DFT results

TaP (tantalum phosphide) [#194], (10-10) facet
functional: r²SCAN
WF: 4.53 eV